Simulation summary

| Formula | Symmetry | System | Theory | Remark | Result |
|---|---|---|---|---|---|
| orthorhombic ZrBi | #63 | r²SCAN geometry, a < b < c setting | r2SCAN + SOC + Boltzmann transport with a constant relaxation time | the same calculation in r2SCAN missed its lab check on Hall coefficients for a constant mean free path | ordinary weak-field Hall coefficient at 295 K (negative if electron-like) (field along a) 7.64 ×10⁻¹⁰ m³/C; ordinary weak-field Hall coefficient at 295 K (negative if electron-like) (field along b) 10.2 ×10⁻¹⁰ m³/C; ordinary weak-field Hall coefficient at 295 K (negative if electron-like) (field along c) -0.657 ×10⁻¹⁰ m³/C; ordinary weak-field Hall coefficient at 295 K (negative if electron-like) (averaged over directions) 5.74 ×10⁻¹⁰ m³/C |
| hexagonal ZrBeSi | #194 | cell and coordinates from the r²SCAN meta-GGA | r2SCAN + SOC + Boltzmann transport with a constant mean free path | the same calculation in r2SCAN missed its lab check | ordinary weak-field Hall coefficient at 295 K (negative if electron-like) (field along a) -2.40 ×10⁻¹⁰ m³/C; ordinary weak-field Hall coefficient at 295 K (negative if electron-like) (field along c) -23.6 ×10⁻¹⁰ m³/C; ordinary weak-field Hall coefficient at 295 K (negative if electron-like) (averaged over directions) -9.47 ×10⁻¹⁰ m³/C |
| B2 TiRu | Pm-3m | r2SCAN structure | r2SCAN + SOC + Boltzmann transport with a constant relaxation time | the same calculation in r2SCAN missed its lab check on Hall coefficients for a constant mean free path | ordinary weak-field Hall coefficient at 295 K (negative if electron-like) 4.70 ×10⁻¹⁰ m³/C |
| LaAuCd | P-62m | r2SCAN structure | r2SCAN + Boltzmann transport with a constant mean free path | this method missed its lab check; a component's sign depends on the scattering that is assumed; the bands' parts of the mean Hall coefficient nearly cancel, so unequal scattering could change even its sign | ordinary weak-field Hall coefficient at 295 K (negative if electron-like) (field along a) -0.101 ×10⁻¹⁰ m³/C; ordinary weak-field Hall coefficient at 295 K (negative if electron-like) (field along c) 2.26 ×10⁻¹⁰ m³/C; ordinary weak-field Hall coefficient at 295 K (negative if electron-like) (averaged over directions) 0.685 ×10⁻¹⁰ m³/C |
| orthorhombic CaAg | #63 | DFT-r2SCAN optimised structure, a_0 < c_0 < b_0 | LAK + Boltzmann transport with a constant mean free path | the same calculation in r2SCAN missed its lab check; a component's sign depends on the scattering that is assumed | ordinary weak-field Hall coefficient at 295 K (negative if electron-like) (field along a) 0.311 ×10⁻¹⁰ m³/C; ordinary weak-field Hall coefficient at 295 K (negative if electron-like) (field along b) -0.336 ×10⁻¹⁰ m³/C; ordinary weak-field Hall coefficient at 295 K (negative if electron-like) (field along c) -1.09 ×10⁻¹⁰ m³/C; ordinary weak-field Hall coefficient at 295 K (negative if electron-like) (averaged over directions) -0.371 ×10⁻¹⁰ m³/C |
| orthorhombic LaPtSi2 | #63 | r2SCAN-relaxed structure, c < a < b | HSE06 + Boltzmann transport with a constant mean free path | the same calculation in r2SCAN missed its lab check; so anisotropic that a polycrystal's value can lie far from the mean | ordinary weak-field Hall coefficient at 295 K (negative if electron-like) (field along a) 4.38 ×10⁻¹⁰ m³/C; ordinary weak-field Hall coefficient at 295 K (negative if electron-like) (field along b) 1.64 ×10⁻¹⁰ m³/C; ordinary weak-field Hall coefficient at 295 K (negative if electron-like) (field along c) 3.84 ×10⁻¹⁰ m³/C; ordinary weak-field Hall coefficient at 295 K (negative if electron-like) (averaged over directions) 3.29 ×10⁻¹⁰ m³/C |
| rhombohedral Li3Ga2 | #166 | cell and coordinates from the r²SCAN meta-GGA | LAK + Boltzmann transport with a constant mean free path | the same calculation in r2SCAN missed its lab check | ordinary weak-field Hall coefficient at 295 K (negative if electron-like) (field along a) 2.01 ×10⁻¹⁰ m³/C; ordinary weak-field Hall coefficient at 295 K (negative if electron-like) (field along c) 5.52 ×10⁻¹⁰ m³/C; ordinary weak-field Hall coefficient at 295 K (negative if electron-like) (averaged over directions) 3.18 ×10⁻¹⁰ m³/C |
| Sc3Cu4Ge4 | Immm | r2SCAN structure, axes a < b < c | r2SCAN + SOC + Boltzmann transport with a constant mean free path | the same calculation in r2SCAN missed its lab check; a component's sign depends on the scattering that is assumed; so anisotropic that a polycrystal's value can lie far from the mean | ordinary weak-field Hall coefficient at 295 K (negative if electron-like) (field along a) 7.96 ×10⁻¹⁰ m³/C; ordinary weak-field Hall coefficient at 295 K (negative if electron-like) (field along b) 5.37 ×10⁻¹⁰ m³/C; ordinary weak-field Hall coefficient at 295 K (negative if electron-like) (field along c) 11.7 ×10⁻¹⁰ m³/C; ordinary weak-field Hall coefficient at 295 K (negative if electron-like) (averaged over directions) 8.33 ×10⁻¹⁰ m³/C |
| orthorhombic Y3Ge5 | - | DFT-r2SCAN optimised structure, a_0 < c_0 < b_0 | PBEsol + Boltzmann transport with a constant mean free path | the same calculation in r2SCAN missed its lab check; a component's sign depends on the scattering that is assumed; so anisotropic that a polycrystal's value can lie far from the mean | ordinary weak-field Hall coefficient at 295 K (negative if electron-like) (field along a) 6.38 ×10⁻¹⁰ m³/C; ordinary weak-field Hall coefficient at 295 K (negative if electron-like) (field along b) 6.71 ×10⁻¹⁰ m³/C; ordinary weak-field Hall coefficient at 295 K (negative if electron-like) (field along c) 1.83 ×10⁻¹⁰ m³/C; ordinary weak-field Hall coefficient at 295 K (negative if electron-like) (averaged over directions) 4.97 ×10⁻¹⁰ m³/C |
| monoclinic Hf2CoP | #11 | r2SCAN-optimized geometry with lattice parameters b < a < c | PBEsol + Boltzmann transport with a constant mean free path | the same calculation in r2SCAN missed its lab check | ordinary weak-field Hall coefficient at 295 K (negative if electron-like) (averaged over directions) 0.509 ×10⁻¹⁰ m³/C |
| tetragonal TaMoN | #129 | cell and coordinates from the r²SCAN meta-GGA | LAK + Boltzmann transport with a constant relaxation time | the same calculation in r2SCAN missed its lab check on Hall coefficients for a constant mean free path; the lattice has imaginary phonons at 295 K in one or more functionals; so anisotropic that a polycrystal's value can lie far from the mean | ordinary weak-field Hall coefficient at 295 K (negative if electron-like) (field along a) -1.09 ×10⁻¹⁰ m³/C; ordinary weak-field Hall coefficient at 295 K (negative if electron-like) (field along c) -1.22 ×10⁻¹⁰ m³/C; ordinary weak-field Hall coefficient at 295 K (negative if electron-like) (averaged over directions) -1.14 ×10⁻¹⁰ m³/C |
| L12 TaRh3 | - | cell and coordinates from the r²SCAN meta-GGA | LAK + Boltzmann transport with a constant relaxation time | the same calculation in r2SCAN missed its lab check on Hall coefficients for a constant mean free path | ordinary weak-field Hall coefficient at 295 K (negative if electron-like) 2.96 ×10⁻¹⁰ m³/C |
| ScSn2 | I41/amd | r2SCAN structure | r2SCAN + SOC + Boltzmann transport with a constant relaxation time | the same calculation in r2SCAN missed its lab check on Hall coefficients for a constant mean free path; so anisotropic that a polycrystal's value can lie far from the mean | ordinary weak-field Hall coefficient at 295 K (negative if electron-like) (field along a) -2.40 ×10⁻¹⁰ m³/C; ordinary weak-field Hall coefficient at 295 K (negative if electron-like) (field along c) -0.493 ×10⁻¹⁰ m³/C; ordinary weak-field Hall coefficient at 295 K (negative if electron-like) (averaged over directions) -1.76 ×10⁻¹⁰ m³/C |
| hexagonal La3MgBi5 | #193 | cell and coordinates from the r²SCAN meta-GGA | r2SCAN + Boltzmann transport with a constant relaxation time | this method missed its lab check on Hall coefficients for a constant mean free path; without dispersion, so weakly bound layers or chains may lie too far apart; a component's sign depends on the scattering that is assumed | ordinary weak-field Hall coefficient at 295 K (negative if electron-like) (field along a) 2.91 ×10⁻¹⁰ m³/C; ordinary weak-field Hall coefficient at 295 K (negative if electron-like) (field along c) 30.6 ×10⁻¹⁰ m³/C; ordinary weak-field Hall coefficient at 295 K (negative if electron-like) (averaged over directions) 12.1 ×10⁻¹⁰ m³/C |
| orthorhombic HfCuSi | #62 | r2SCAN-optimized geometry with lattice parameters b < a < c | PBEsol + Boltzmann transport with a constant mean free path | the same calculation in r2SCAN missed its lab check | ordinary weak-field Hall coefficient at 295 K (negative if electron-like) (field along a) 2.92 ×10⁻¹⁰ m³/C; ordinary weak-field Hall coefficient at 295 K (negative if electron-like) (field along b) 3.60 ×10⁻¹⁰ m³/C; ordinary weak-field Hall coefficient at 295 K (negative if electron-like) (field along c) 1.48 ×10⁻¹⁰ m³/C; ordinary weak-field Hall coefficient at 295 K (negative if electron-like) (averaged over directions) 2.67 ×10⁻¹⁰ m³/C |
| Y3Cu4Ge4 | Immm | r2SCAN structure, axes a < b < c | PBEsol + Boltzmann transport with a constant mean free path | the same calculation in r2SCAN missed its lab check; so anisotropic that a polycrystal's value can lie far from the mean | ordinary weak-field Hall coefficient at 295 K (negative if electron-like) (field along a) 5.32 ×10⁻¹⁰ m³/C; ordinary weak-field Hall coefficient at 295 K (negative if electron-like) (field along b) 6.65 ×10⁻¹⁰ m³/C; ordinary weak-field Hall coefficient at 295 K (negative if electron-like) (field along c) 11.8 ×10⁻¹⁰ m³/C; ordinary weak-field Hall coefficient at 295 K (negative if electron-like) (averaged over directions) 7.91 ×10⁻¹⁰ m³/C |
| hexagonal AuCd3 | #185 | cell and coordinates from the r²SCAN meta-GGA | HSE06 + Boltzmann transport with a constant mean free path | the same calculation in r2SCAN missed its lab check | ordinary weak-field Hall coefficient at 295 K (negative if electron-like) (field along a) 2.96 ×10⁻¹⁰ m³/C; ordinary weak-field Hall coefficient at 295 K (negative if electron-like) (field along c) -2.46 ×10⁻¹⁰ m³/C; ordinary weak-field Hall coefficient at 295 K (negative if electron-like) (averaged over directions) 1.15 ×10⁻¹⁰ m³/C |
| L11 PtCu | - | cell and coordinates from the r²SCAN meta-GGA | LAK + Boltzmann transport with a constant mean free path | the same calculation in r2SCAN missed its lab check; the mean Hall coefficient's sign depends on the scattering that is assumed; so anisotropic that a polycrystal's value can lie far from the mean | ordinary weak-field Hall coefficient at 295 K (negative if electron-like) (field along a) -0.463 ×10⁻¹⁰ m³/C; ordinary weak-field Hall coefficient at 295 K (negative if electron-like) (field along c) 0.658 ×10⁻¹⁰ m³/C; ordinary weak-field Hall coefficient at 295 K (negative if electron-like) (averaged over directions) -0.089 ×10⁻¹⁰ m³/C |
| orthorhombic YIrSn | #62 | r2SCAN-optimized geometry with lattice parameters b < a < c | r2SCAN + Boltzmann transport with a constant mean free path | this method missed its lab check; a component's sign depends on the scattering that is assumed; the bands' parts of the mean Hall coefficient nearly cancel, so unequal scattering could change even its sign; so anisotropic that a polycrystal's value can lie far from the mean | ordinary weak-field Hall coefficient at 295 K (negative if electron-like) (field along a) 3.00 ×10⁻¹⁰ m³/C; ordinary weak-field Hall coefficient at 295 K (negative if electron-like) (field along b) -0.883 ×10⁻¹⁰ m³/C; ordinary weak-field Hall coefficient at 295 K (negative if electron-like) (field along c) 0.410 ×10⁻¹⁰ m³/C; ordinary weak-field Hall coefficient at 295 K (negative if electron-like) (averaged over directions) 0.842 ×10⁻¹⁰ m³/C |
| hexagonal CaHgSn | #186 | cell and coordinates from the r²SCAN meta-GGA | r2SCAN + SOC + Boltzmann transport with a constant relaxation time | the same calculation in r2SCAN missed its lab check on Hall coefficients for a constant mean free path; a component's sign depends on the scattering that is assumed; so anisotropic that a polycrystal's value can lie far from the mean | ordinary weak-field Hall coefficient at 295 K (negative if electron-like) (field along a) 12.7 ×10⁻¹⁰ m³/C; ordinary weak-field Hall coefficient at 295 K (negative if electron-like) (field along c) -51.3 ×10⁻¹⁰ m³/C; ordinary weak-field Hall coefficient at 295 K (negative if electron-like) (averaged over directions) -8.62 ×10⁻¹⁰ m³/C |
| orthorhombic TaFeP | #62 | r2SCAN-optimized geometry with lattice parameters b < a < c | LAK + Boltzmann transport with a constant relaxation time | the same calculation in r2SCAN missed its lab check on Hall coefficients for a constant mean free path | ordinary weak-field Hall coefficient at 295 K (negative if electron-like) (field along a) -8.65 ×10⁻¹⁰ m³/C; ordinary weak-field Hall coefficient at 295 K (negative if electron-like) (field along b) 3.27 ×10⁻¹⁰ m³/C; ordinary weak-field Hall coefficient at 295 K (negative if electron-like) (field along c) -10.3 ×10⁻¹⁰ m³/C; ordinary weak-field Hall coefficient at 295 K (negative if electron-like) (averaged over directions) -5.24 ×10⁻¹⁰ m³/C |
| Ni3Pb2S2 | R-3m | r2SCAN structure | HSE06 + Boltzmann transport with a constant relaxation time | the same calculation in r2SCAN missed its lab check on Hall coefficients for a constant mean free path | ordinary weak-field Hall coefficient at 295 K (negative if electron-like) (field along a) -6.03 ×10⁻¹⁰ m³/C; ordinary weak-field Hall coefficient at 295 K (negative if electron-like) (field along c) -16.7 ×10⁻¹⁰ m³/C; ordinary weak-field Hall coefficient at 295 K (negative if electron-like) (averaged over directions) -9.57 ×10⁻¹⁰ m³/C |
| cubic LaAg2In | #225 | cell and coordinates from the r²SCAN meta-GGA | LAK + Boltzmann transport with a constant mean free path | the same calculation in r2SCAN missed its lab check; the lattice has imaginary phonons at 295 K in one or more functionals | ordinary weak-field Hall coefficient at 295 K (negative if electron-like) 2.51 ×10⁻¹⁰ m³/C |
| orthorhombic Sc3Cu4Si4 | #71 | r²SCAN geometry, a < b < c setting | PBEsol + Boltzmann transport with a constant mean free path | the same calculation in r2SCAN missed its lab check; a component's sign depends on the scattering that is assumed; so anisotropic that a polycrystal's value can lie far from the mean | ordinary weak-field Hall coefficient at 295 K (negative if electron-like) (field along a) 9.86 ×10⁻¹⁰ m³/C; ordinary weak-field Hall coefficient at 295 K (negative if electron-like) (field along b) 0.967 ×10⁻¹⁰ m³/C; ordinary weak-field Hall coefficient at 295 K (negative if electron-like) (field along c) 12.7 ×10⁻¹⁰ m³/C; ordinary weak-field Hall coefficient at 295 K (negative if electron-like) (averaged over directions) 7.83 ×10⁻¹⁰ m³/C |